DFT results

an independent-particle absorption spectrum (r²SCAN, shifted to HSE06's gap) predicts that NaLuGeO4 (space group Pnma, No. 62) (gap: HSE06, wavelength: 589, thickness: 500) has a theoretical absorption onset offset E$_{onset}$ − E$_g$ of 0.16 eV, a refractive index n (λ = 589 nm) of 1.75 and a birefringence (λ = 589 nm) of 0.026. r²SCAN+U with the gap of HSE06, with independent particles gives Ca$_2$TiWO$_6$ (space group P2$_1$/c) a thin-film extinction coefficient (k) at λ = 365 nm of 0.07 and a film refractive index at 365 nm of 2.45. r2SCAN gives palmierite-type Sr$_3$V$_2$O$_8$ a shear modulus μ of 39 GPa and a modulus of elasticity in tension of 102 GPa. r2SCAN gives Fe4CoB2P (space group I4/mcm) a shear modulus μ of 99 GPa and a modulus of elasticity in tension of 254 GPa. r²SCAN+rVV10 gives a (10-14) slab of KLaS$_2$ (space group R-3m) a γ$_{surf}$ of 0.51 J/m^2. G0W0 with spin-orbit coupling predicts that ordered Mg$_{0.5}$Zn$_{0.5}$SiP$_2$ (space group I-4) has a theoretical E$_{gap}$ of 2.22 eV. r2SCAN predicts that Ta4BS5 (space group C2/m) has a reflectance difference between polarizations at 555 nm of 6 points. r2SCAN predicts that ZnSiAsP (space group I212121) has a r2SCAN phonon thermal conductivity in the a direction at 300 K from Boltzmann transport theory of 20.73 W/m-K, a b-axis κ$_l$ at T = 300 K obtained by solving the BTE with the r²SCAN functional of 20.52 W/m-K, a κ$_L$ along c at 300 K (r2SCAN-BTE) of 18.49 W/m-K, a thermal-conductivity-weighted median phonon mean free path at 300 K from r2SCAN BTE calculations of 322.5 nm, a lattice contribution to the thermal conductivity at 300 K (directional average, single isotope per element, r2SCAN + BTE) of 20.58 W/m-K and a 4-phonon to total scattering rate ratio for heat-carrying modes (phonon BTE, r2SCAN, 300 K) of 6.3 %. an optimally tuned hybrid (PBE-based, with a spin-orbit correction) gives Cu2ZnSiS4 (space group Pc) a theoretical difference between the minimum direct gap and the fundamental gap with the optimally tuned hybrid functional of 0.00 eV. r²SCAN+rVV10 predicts that In$_3$Se$_4$ (space group R-3m) has an average interband ε$_2$ from 800 to 2500 nm of 5.5, a mean absorption cross section per unit volume of a small sphere in water at wavelengths from 700 to 1350 nm of 12.29 μm² per μm³ and a mean absorption cross section per unit volume of a small sphere in water at wavelengths from 400 to 700 nm of 7.9 μm² per μm³. r2SCAN predicts that a (100) slab of Th$_5$Rh$_2$ (space group C2/c) has a γ$_{surf}$ of 1.27 J/m^2. r2SCAN predicts that a (21-30) slab of ZrNiIr (space group P6$_3$/mmc) (spin-unpolarized) has a γ$_{surf}$ of 2.23 J/m^2. r2SCAN gives Li$_3$YS$_3$ (space group R-3) (gap: G0W0, wavelength: 193, thickness: 500) a theoretical Kane energy parameter of the lowest vertical band-to-band transition of 0.03 eV. r²SCAN+rVV10 gives Bi3GaSe6 (space group R3m) a mass per unit volume of 7.16 g/cm3, an energy relative to competing phases of 76 meV atom⁻¹ and an energy of cohesion of 3.11 eV atom⁻¹. r2SCAN gives MnPd$_2$Ag (space group I4/mmm) a net magnetization of 0.00 Bohr magnetons per atom. r²SCAN+rVV10 gives Er6Ga2Al (space group Pnma) a bulk modulus B$_0$ of 63 GPa.